DFT results

PBEsol+SOC run on (110)-oriented Co4Pt surface [I4/m], 4.0 Å film finished: theoretical energy band gap = 0.0 eV
r²SCAN0 run on MgHgZnS3 [P3m1], Sb on the Hg site (Sb(Hg)) (site 2 of 2), 1 in 6 (remark: doubtful) finished: cell spin magnetic moment = 0.500 μB, maximum local spin moment = 0.083 μB
PET-OMat-S+D3(BJ) (machine-learned potential) run on Ba4As2Se [Fd-3m] finished: Poisson's ratio (Voigt–Reuss–Hill average) = 0.439
DFT (r2SCAN) run on Co2Pt2Ni4SiGe3 [I4mm] finished: formation energy = -0.3 eV per atom
PBEsol+D3 run on (11-20)-oriented CsClF6 surface [R-3m], 8.6 Å film finished: valence band maximum below the vacuum level = 7.4 eV
DFT (LDA) run on WS2O [Cmme] finished: theoretical energy band gap = 0.0 eV
DFT (r2SCAN) run on (110)-oriented VMnFeCo surface [F-43m], 6.0 Å film (remark: doubtful) finished: electron work function = 4.7 eV
DFT (r2SCAN) run on (001)-oriented Mg5MnPt6 surface [Immm], 12.4 Å film finished: nearest-neighbor distance averaged over all atoms = 2.684 angstrom, z_max − z_min of the slab's atomic positions = 10.84 angstrom, min. internuclear distance = 2.595 angstrom